Formula  Symmetry  Method  Result
intermetallic V₁₂Ga₃Sn  Pmmm  DFT-r2SCAN  elastic constant (C44) 50.9 GPa; elastic constant (C55) 51.1 GPa; elastic constant (C66) 54.4 GPa
C₉H₁₀O₃  P2₁  r²SCAN+rVV10  elastic constant (C44) 9.0 GPa; elastic constant (C55) 6.7 GPa; elastic constant (C66) 10.3 GPa; elastic constant (C15) -0.5 GPa; elastic constant (C25) 0.0 GPa; elastic constant (C35) 3.7 GPa
AuSO₄  Pbca  r²SCAN+rVV10  elastic constant (C44) 10.0 GPa; elastic constant (C55) 19.8 GPa; elastic constant (C66) 13.0 GPa
C₃₂H₂₀Cu₂Mo₄N₄O₁₇  P1̄  r²SCAN+rVV10  elastic constant (C11) 47.2 GPa; elastic constant (C12) 10.0 GPa; elastic constant (C13) 17.9 GPa; elastic constant (C22) 38.6 GPa; elastic constant (C23) 19.5 GPa; elastic constant (C33) 25.6 GPa
C₁₄H₁₄CuN₄O₆  P1̄  r²SCAN+rVV10  elastic constant (C11) 23.8 GPa; elastic constant (C12) 8.6 GPa; elastic constant (C13) 8.5 GPa; elastic constant (C22) 81.2 GPa; elastic constant (C23) 13.2 GPa; elastic constant (C33) 23.5 GPa
K2CdCr2O8·2H2O  P-1  DFT-r2SCAN  elastic constant (C11) 76.4 GPa; elastic constant (C12) 33.7 GPa; elastic constant (C13) 20.7 GPa; elastic constant (C22) 65.4 GPa; elastic constant (C23) 20.9 GPa; elastic constant (C33) 60.4 GPa
C₈H₄₀N₄O₁₆P₄  P2₁/c  r²SCAN+rVV10  elastic constant (C44) 12.3 GPa; elastic constant (C55) 9.9 GPa; elastic constant (C66) 10.7 GPa; elastic constant (C15) -3.5 GPa; elastic constant (C25) -1.6 GPa; elastic constant (C35) -1.4 GPa
intermetallic Co₂₅Ni₄  I4̄3m  DFT-r2SCAN  elastic constant (C11) 350 GPa; elastic constant (C12) 145 GPa; elastic constant (C44) 44.7 GPa